DFT results

r²SCAN+rVV10 gives Ni(CN)₂ (Cmcm) a net magnetization of 0.00 μB per atom.
r²SCANh gives Sr₂YSbO₆ (P2₁/c) a net magnetization of 0.00 μB per atom.